Computed values

Formula, Space group, Functional, Bulk modulus B0 [GPa]
LaCoAl₆, #123, PBEsol, 92